DFT results

With DFT (r2SCAN), we obtain for a Li interstitial defect in monoclinic SrAl2O4 a relaxation volume of one Li interstitial of 7.0 Å^3 and a M_tot(host cell + one Li atom) − M_tot(host cell) of 0.00 μB. With DFT (r2SCAN), we obtain for a Li interstitial defect in ordered Mg0.5Cd0.5O [R-3m] a relaxation volume of one Li interstitial of 13.1 Å^3 and a M_tot(host cell + one Li atom) − M_tot(host cell) of 0.00 μB.